Computed values

Calculations on Ti2TaC2 (Fddd) with r²SCAN yield a volume of 12.3 Å³ per atom. With GGA-PBE, we obtain for MnFe2B2 (#127) a volume of 8.8 Å³ per atom. Calculations on ZnMo2O4 (#227) with r²SCAN+U yield a volume of 12.0 Å³ per atom. Calculations on NiPtAl3 (#164) with r²SCAN yield a volume of 14.8 Å³ per atom. With r²SCAN, we obtain for iron mercury thiocyanate (#82) a volume of 20.3 Å³ per atom. With GGA-PBE, we obtain for TlBi2Cl7 (#63) a volume of 38.5 Å³ per atom. With GGA-PBE, we obtain for RbFe2SbTe2 (#63) a volume of 30.9 Å³ per atom. Calculations on YScSeS (#160) with GGA-PBE yield a volume of 20.9 Å³ per atom.